{"compound": "GaMg2", "space_group": "P-62m, No. 189", "method": "TPSS", "density of states within about 0.2 eV of the Fermi level [states/eV per atom]": 0.309}
{"compound": "PdZn3", "space_group": "I4/mmm, No. 139", "method": "r²SCAN", "density of states within about 0.2 eV of the Fermi level [states/eV per atom]": 0.200, "mean Fermi velocity [10⁵ m/s]": 10.78, "Drude plasma energy (mean over directions) [eV]": 7.199, "Drude plasma energy (in the basal plane) [eV]": 7.940, "Drude plasma energy (along c) [eV]": 5.421, "resistivity times mean free path, ρλ (mean over directions) [10⁻¹⁶ Ω m²]": 11.09}
{"compound": "AuPd2Zn3", "space_group": "P4/mmm, No. 123", "system": "ε_biax = +1.5% in the (001) plane, all other strains zero", "method": "r²SCAN", "density of states within about 0.2 eV of the Fermi level [states/eV per atom]": 0.305, "energy relative to the unstrained cell [meV/atom]": 6.027, "mean in-plane stress, positive in tension [GPa]": 4.303}
{"compound": "CuInSb", "space_group": "P3m1, No. 156", "system": "with the lattice vectors of AuInSb", "method": "LDA", "density of states within about 0.2 eV of the Fermi level [states/eV per atom]": 0.472, "mean Fermi velocity [10⁵ m/s]": 9.155}
{"compound": "Ag3InSr2", "space_group": "Cm, No. 8", "method": "r²SCAN", "density of states within about 0.2 eV of the Fermi level [states/eV per atom]": 0.572}
{"compound": "MoNb2Ti", "space_group": "Fm-3m, No. 225", "method": "r2SCAN+rVV10", "density of states within about 0.2 eV of the Fermi level [states/eV per atom]": 1.439, "mean Fermi velocity [10⁵ m/s]": 4.572}
{"compound": "B2 ruthenium monoaluminide", "system": "(110)-plane biaxial strain: -0.75%", "method": "r²SCAN", "density of states within about 0.2 eV of the Fermi level [states/eV per atom]": 0.749, "mean Fermi velocity [10⁵ m/s]": 5.863, "energy relative to the unstrained cell [meV/atom]": 2.006, "mean in-plane stress, positive in tension [GPa]": -3.338}
{"compound": "Fe2GdSi2", "space_group": "I4/mmm, No. 139", "method": "LDA+U", "density of states within about 0.2 eV of the Fermi level [states/eV per atom]": 0.855, "spin polarisation near the Fermi level [%]": 3.29, "largest spin moment on one atom [μB]": 6.920}
{"compound": "AuCuInPd", "space_group": "Pmmm, No. 47", "method": "MS-B86bl", "density of states within about 0.2 eV of the Fermi level [states/eV per atom]": 0.351, "mean Fermi velocity [10⁵ m/s]": 7.871}
{"compound": "AgPdSn", "space_group": "Cm, No. 8", "system": "with the lattice vectors of AgInSn", "method": "OFR2", "density of states within about 0.2 eV of the Fermi level [states/eV per atom]": 0.485, "mean Fermi velocity [10⁵ m/s]": 5.953}
{"compound": "Fe2NVZn", "space_group": "P4/mmm, No. 123", "method": "r2SCAN+SOC", "remark": "not the ground state", "density of states within about 0.2 eV of the Fermi level [states/eV per atom]": 0.612, "largest spin moment on one atom [μB]": 2.578, "largest orbital moment on one atom, in size [μB]": 0.048}
{"compound": "Au2InSb", "space_group": "R-3m, No. 166", "system": "ε = +2.4% along [1-100], all other strain components zero", "method": "HSE06", "density of states within about 0.2 eV of the Fermi level [states/eV per atom]": 0.395, "mean Fermi velocity [10⁵ m/s]": 12.00, "energy relative to the unstrained cell [meV/atom]": 3.975, "uniaxial stress, positive in tension [GPa]": 2.359}
{"compound": "Ni2AuSn", "space_group": "Fm-3m", "method": "r²SCAN", "density of states within about 0.2 eV of the Fermi level [states/eV per atom]": 0.504, "mean Fermi velocity [10⁵ m/s]": 7.054}
{"compound": "In5RuY", "space_group": "P4/mmm, No. 123", "method": "r²SCAN", "density of states within about 0.2 eV of the Fermi level [states/eV per atom]": 0.380}
{"compound": "CaIrRuSn2", "space_group": "I-4m2, No. 119", "method": "GGA-PBEsol", "density of states within about 0.2 eV of the Fermi level [states/eV per atom]": 0.563, "shear modulus (Hill average) [GPa]": 30.33, "Young's modulus (Hill average) [GPa]": 82.81, "elastic constant C11 [GPa]": 138.5, "elastic constant C12 [GPa]": 78.26, "elastic constant C13 [GPa]": 83.03}
{"compound": "Au2In2Sb", "space_group": "P-3m1, No. 164", "system": "-3% uniaxial strain parallel to [11-20]", "method": "r²SCAN", "density of states within about 0.2 eV of the Fermi level [states/eV per atom]": 0.375}
{"compound": "HfIn2Ti3", "space_group": "P4/mmm, No. 123", "method": "r2SCAN-L", "density of states within about 0.2 eV of the Fermi level [states/eV per atom]": 0.933}
{"compound": "LaPPt", "space_group": "P6_3/mmc, No. 194", "method": "LDA (VWN)", "density of states within about 0.2 eV of the Fermi level [states/eV per atom]": 0.395}
{"compound": "K2O6RuY", "space_group": "Fm-3m, No. 225", "method": "LDA", "density of states within about 0.2 eV of the Fermi level [states/eV per atom]": 0.376}
{"compound": "C2W3", "space_group": "R-3c, No. 167", "method": "GGA-PBEsol", "density of states within about 0.2 eV of the Fermi level [states/eV per atom]": 0.599}
{"compound": "AlO3V", "space_group": "R-3, No. 148", "method": "AM05", "density of states within about 0.2 eV of the Fermi level [states/eV per atom]": 0.611, "spin polarisation near the Fermi level [%]": 99.77, "largest spin moment on one atom [μB]": 1.796}
{"compound": "AlNi3YZn", "space_group": "P2/m, No. 10", "system": "with the lattice vectors of CaNi3ZnAl", "method": "GGA-PBEsol", "density of states within about 0.2 eV of the Fermi level [states/eV per atom]": 0.698, "Drude plasma energy (mean over directions) [eV]": 4.798, "resistivity times mean free path, ρλ (mean over directions) [10⁻¹⁶ Ω m²]": 10.54}
{"compound": "AlGa3N3Sb", "space_group": "Cm, No. 8", "system": "(001)-plane biaxial strain: -1.2%", "method": "GGA-PBEsol", "density of states within about 0.2 eV of the Fermi level [states/eV per atom]": 0.061, "energy relative to the unstrained cell [meV/atom]": 2.088, "mean in-plane stress, positive in tension [GPa]": -1.928}
{"compound": "InNb6Sn", "space_group": "Pm-3, No. 200", "system": "+2% uniaxial strain parallel to [001]", "method": "OFR2", "density of states within about 0.2 eV of the Fermi level [states/eV per atom]": 1.417}